crystal & symmetry & functional & direction-averaged hole mass m$_{h}$ (harmonic mean) [mₑ] & Hill shear modulus [GPa] & Hill-averaged Young's modulus [GPa] & C$_{11}$ [GPa] & C$_{12}$ [GPa] \\
\hline
CdZrN2 & I41/amd & LDA & 0.579 & 89.74 & 233.9 & 360.6 & 176.9 \\
InB$_{6}$As$_{7}$ & R3, No. 146 & r2SCAN & 0.230 & 101.6 & 237.8 & 262.5 & 50.32 \\